Simulation summary

[HSE] Ni2AuIn4, (10-11) surface slab, roughly 7 angstroms thick, using the ordered phase's crystallographic axes, outermost indium atoms replaced by bismuth: density of states within about 0.2 eV of the Fermi energy = 0.387 states/eV per atom
[r2SCAN+SOC] Nb4VC5 in C2/m: density of states within about 0.2 eV of the Fermi energy = 0.374 states/eV per atom